Simulation summary

Ag$_3$C$_2$O$_6$ (space group P$\bar{1}$)
functional: HSE06
volume: 15 Å³ per atom

strontium copper ruthenium fluoride (Sr$_7$CuRu$_8$F$_{48}$) (space group P1)
functional: r²SCAN
density: 4.67 g/cm³
energy above competing phases: 15 meV/atom
cohesive energy: 4.45 eV/atom

ordered BeSn$_{0.5}$Ge$_{0.5}$P$_2$ (space group I$\bar{4}$)
functional: r2SCAN with spin-orbit coupling
band gap with spin-orbit coupling in r2SCAN: 1.12 eV

Ge7F16 (space group Cc), gap: HSE06
functional: the Bethe-Salpeter equation (on r2SCAN's bands)
binding energy of the lowest singlet exciton by the Bethe-Salpeter equation: 1.267 eV
height of the first bright exciton above the lowest singlet: 0.000 meV
separation of the lowest singlet from the first that isn't dark: 0.000 meV
total oscillator strength of the first bright exciton: 0.19 per nm³
best-polarised oscillator strength of the first bright exciton: 0.6 per nm³
height of the lowest singlet exciton above the lowest triplet: 1430.0 meV

ordered Mg$_{0.25}$Cd$_{0.75}$Te (space group P$\bar{4}$3m), Cu$_{\mathrm{i}}$
functional: r2SCAN+rVV10
binding energy of one added Cu atom: -2.28 eV
volume that one added Cu atom takes up: 18.5 Å³
change of the cell's net moment with one Cu atom added: 0.00 μB

strontium praseodymium niobium oxide (SrPr$_7$Nb$_8$O$_{32}$) (space group C2)
functional: r²SCAN
volume: 14 Å³ per atom

yttrium manganese selenide (Y$_2$MnSe$_4$) (space group Fd$\bar{3}$m)
functional: r2SCAN+U
net magnetic moment: 0.0 μB per atom

YAgTeS (space group P21)
functional: HSE06
calculated least direct gap: 1.51 eV

yttrium tungsten oxide (YWO$_4$) (space group Cmmm), (010) facet
functional: r²SCAN
surface energy: 0.9 J/m²

palladium iridium nitride (PdIr$_7$N$_{16}$) (space group P1)
functional: r²SCAN
bulk modulus: 343 GPa

intermetallic Nb$_5$Cu (space group P4/mmm)
functional: PBEsol
calculated band gap: 0.0 eV

intermetallic Ba$_{12}$CaAu$_7$ (space group R$\bar{3}$)
functional: r²SCAN
volume: 47 Å³ per atom